RPBE gives HfSi2 (Cmcm) (C49 structure, axes c < a < b, in tension along [010], other stresses relaxed) a true tensile stress σ at ε = 1% of 1.41 GPa, a true tensile stress σ at ε = 2.5% of 3.40 GPa, a true tensile stress σ at ε = 5% of 6.44 GPa, a true tensile stress σ at ε = 7.5% of 9.10 GPa, a true tensile stress σ at ε = 10% of 11.4 GPa and a true tensile stress σ at ε = 12.5% of 13.6 GPa.
DFT-PBEsol gives ZnO (P63mc) (wurtzite-type, uniaxial tension along [2-1-10] superimposed on a constant 4 GPa hydrostatic pressure, other stresses relaxed, stress and strain excluding the hydrostatic preload) a true tensile stress σ at ε = 1% of 1.06 GPa, a true tensile stress σ at ε = 2.5% of 2.63 GPa, a true tensile stress σ at ε = 5% of 5.25 GPa, a true tensile stress σ at ε = 7.5% of 7.63 GPa, a true tensile stress σ at ε = 10% of 9.92 GPa and a true tensile stress σ at ε = 12.5% of 11.9 GPa.
DFT-PBEsol predicts that Ag (Fm-3m) (under uniaxial tension along [111], all other stress components relaxed) (remark: past the first instability in r2SCAN) has a true tensile stress σ at ε = 10% of 10.8 GPa, a true tensile stress σ at ε = 12.5% of 12.3 GPa, a true tensile stress σ at ε = 15% of 13.4 GPa, a true tensile stress σ at ε = 17.5% of 14.2 GPa, a true tensile stress σ at ε = 20% of 14.6 GPa and a true tensile stress σ at ε = 22.5% of 14.8 GPa.
RPBE predicts that TaAl3 (I4/mmm) (D022 lattice held at a constant hydrostatic tension of 2 GPa and strained in tension along [001], other stresses relaxed, stress and strain counted from the hydrostatically loaded state) has a true tensile stress σ at ε = 1% of 2.34 GPa, a true tensile stress σ at ε = 2.5% of 5.65 GPa, a true tensile stress σ at ε = 5% of 10.6 GPa, a true tensile stress σ at ε = 7.5% of 14.9 GPa, a true tensile stress σ at ε = 10% of 18.4 GPa and a true tensile stress σ at ε = 12.5% of 21.2 GPa.
RPBE predicts that Al3Sc (Pm-3m) (L1_2, strain applied along the (100) plane normal, no lateral relaxation) (remark: past the first instability in r2SCAN) has a true tensile stress σ at ε = 15% of 13.7 GPa, a true tensile stress σ at ε = 18% of 14.4 GPa, a true tensile stress σ at ε = 21% of 15.1 GPa, a true tensile stress σ at ε = 24% of 15.7 GPa, a true tensile stress σ at ε = 27% of 16.1 GPa and a true tensile stress σ at ε = 30% of 16.3 GPa.
DFT-PBEsol gives TiO2 (I41/amd) (anatase, pulled along [100] with all other stresses relaxed to zero) (remark: past the first instability in r2SCAN) a true tensile stress σ at ε = 5% of 11.1 GPa, a true tensile stress σ at ε = 7.5% of 15.7 GPa, a true tensile stress σ at ε = 10% of 19.4 GPa, a true tensile stress σ at ε = 12.5% of 21.9 GPa, a true tensile stress σ at ε = 15% of 23.6 GPa and a true tensile stress σ at ε = 17.5% of 24.7 GPa.
DFT-PBEsol gives NaCl (Fm-3m) (in tension along [100], other stresses relaxed) a true tensile stress σ at ε = 1% of 0.48 GPa, a true tensile stress σ at ε = 2.5% of 1.08 GPa, a true tensile stress σ at ε = 5% of 1.82 GPa, a true tensile stress σ at ε = 7.5% of 2.31 GPa and a true tensile stress σ at ε = 10% of 2.61 GPa.
DFT-PBEsol gives RuSi (Pm-3m) (under a constant hydrostatic pressure of 4 GPa, in tension along [100], other stresses relaxed, stress and strain counted from the hydrostatic state) (remark: past the first instability in r2SCAN) a true tensile stress σ at ε = 8.8% of 28.6 GPa, a true tensile stress σ at ε = 10% of 28.8 GPa and a true tensile stress σ at ε = 12.5% of 28.0 GPa.
DFT-r2SCAN gives an ordered alloy formed by replacing 1 out of every 8 N atoms with O in TiN (Fm-3m) (neutral Ti8N7O cell of symmetry Fm-3m, in tension along [100], other stresses relaxed) a true tensile stress σ at ε = 12.5% of 29.7 GPa, a true tensile stress σ at ε = 15% of 29.4 GPa and a true tensile stress σ at ε = 17.5% of 28.4 GPa.
DFT-r2SCAN gives PdSi (Pnma) (MnP-type structure, axes b < a < c, in tension along [010], other stresses relaxed) (remark: past the first instability in r2SCAN) a true tensile stress σ at ε = 15% of 14.0 GPa, a true tensile stress σ at ε = 17.5% of 15.0 GPa, a true tensile stress σ at ε = 20% of 15.2 GPa, a true tensile stress σ at ε = 21.2% of 15.0 GPa and a true tensile stress σ at ε = 22.5% of 14.1 GPa.
DFT-r2SCAN gives an ordered alloy with Al on 1 of 16 Mo sites in Mo (Im-3m) (neutral Mo15Al cell of symmetry Pm-3m, in tension along [100], other stresses relaxed) a true tensile stress σ at ε = 1% of 3.52 GPa, a true tensile stress σ at ε = 2.5% of 8.42 GPa, a true tensile stress σ at ε = 5% of 15.5 GPa, a true tensile stress σ at ε = 7.5% of 21.1 GPa, a true tensile stress σ at ε = 10% of 25.2 GPa and a true tensile stress σ at ε = 12.5% of 27.1 GPa.
DFT-r2SCAN gives an ordered alloy formed by replacing 1 out of every 8 Ga atoms with B in GaAs (F-43m) (electrically neutral F-43m cell of Ga7BAs8, tensile test along [111], fully relaxed apart from the imposed strain) (remark: the structure may change to another form before the highest stress) a true tensile stress σ at ε = 10% of 9.55 GPa, a true tensile stress σ at ε = 12.5% of 10.0 GPa, a true tensile stress σ at ε = 13.8% of 10.4 GPa, a true tensile stress σ at ε = 15% of 10.8 GPa, a true tensile stress σ at ε = 17.5% of 11.3 GPa and a true tensile stress σ at ε = 20% of 11.1 GPa.
DFT-PBEsol predicts that an ordered alloy with B on 1 of 8 In sites in InP (F-43m) (neutral In7BP8 cell of symmetry F-43m, in tension along [111], other stresses relaxed) has a true tensile stress σ at ε = 1% of 1.11 GPa, a true tensile stress σ at ε = 2.5% of 2.77 GPa, a true tensile stress σ at ε = 3.8% of 4.10 GPa, a true tensile stress σ at ε = 4.4% of 4.72 GPa, a true tensile stress σ at ε = 5% of 5.37 GPa and a true tensile stress σ at ε = 6.2% of 6.43 GPa.
DFT-r2SCAN gives CdTe (F-43m) (under uniaxial tension along [211], all other stress components relaxed) a true tensile stress σ at ε = 15% of 5.68 GPa, a true tensile stress σ at ε = 17.5% of 6.22 GPa, a true tensile stress σ at ε = 19% of 6.33 GPa, a true tensile stress σ at ε = 20% of 6.29 GPa, a true tensile stress σ at ε = 21.2% of 6.10 GPa and a true tensile stress σ at ε = 22.5% of 5.58 GPa.
DFT-r2SCAN predicts that Mo2C (Pbcn) (ζ-Fe2N type, a < c < b, tensile σ along [100] only, all other stress components zero) has a true tensile stress σ at ε = 1% of 3.21 GPa, a true tensile stress σ at ε = 2.5% of 7.47 GPa, a true tensile stress σ at ε = 5% of 13.2 GPa, a true tensile stress σ at ε = 7.5% of 17.8 GPa, a true tensile stress σ at ε = 10% of 21.1 GPa and a true tensile stress σ at ε = 12.5% of 23.3 GPa.
DFT-r2SCAN gives NbN (Fm-3m) (pulled along [111] under a steady isostatic pressure of 4 GPa, otherwise free to deform, stress and strain zeroed after pressurization) (remark: in r2SCAN the structure is unstable, or nearly so, even before it's strained) a true tensile stress σ at ε = 1% of 1.83 GPa, a true tensile stress σ at ε = 2.5% of 4.80 GPa, a true tensile stress σ at ε = 5% of 10.3 GPa, a true tensile stress σ at ε = 7.5% of 14.9 GPa, a true tensile stress σ at ε = 10% of 18.5 GPa and a true tensile stress σ at ε = 12.5% of 20.6 GPa.